Calculated properties

Task: estimate the DFT-LDA result for ordered Co₂Hf₀.₅Zr₀.₅Si₀.₅Ge₁.₅ (Amm2).
Answer: calculated band gap 0.00 eV